At the LAK on r2SCAN geometries level, 4H-SiC (P63mc) doped with 7.6×10²⁰ cm⁻³ N (1.56% of the Si sublattice) (periodic array of neutral dopants, site beside 4 C (quasi-cubic), at the undoped r2SCAN lattice, site symmetry m, no spin-orbit coupling) (remark: not checked against measurements; another form is close in energy, and other methods may prefer it; the valence band edge is ill-defined) shows a theoretical mean energy of the minority-spin N p level in the gap (above the valence band edge) of 2.33 eV, a theoretical bottom of the minority-spin N p level in the gap (above the valence band edge) of 2.17 eV, a theoretical top of the minority-spin N p level in the gap (above the valence band edge) of 2.42 eV, a filling of the minority-spin N p level in the gap of 0.0 % and a share on N of the minority-spin N p level in the gap of 27 %.
According to DFT-r2SCAN, N-doped 4H-SiC (P6₃mc, 3.0×10²¹ cm⁻³, 6.25% of Si sites substituted) (periodic array of neutral dopants, site beside 4 C (quasi-cubic), at the undoped r2SCAN lattice, site symmetry m, no spin-orbit coupling) (remark: not checked against measurements; another form is close in energy, and other methods may prefer it; the valence band edge is ill-defined) has a theoretical mean energy of the minority-spin N p level in the gap (above the valence band edge) of 1.73 eV, a theoretical bottom of the minority-spin N p level in the gap (above the valence band edge) of 1.33 eV, a theoretical top of the minority-spin N p level in the gap (above the valence band edge) of 2.15 eV, a filling of the minority-spin N p level in the gap of 0.0 % and a share on N of the minority-spin N p level in the gap of 40 %.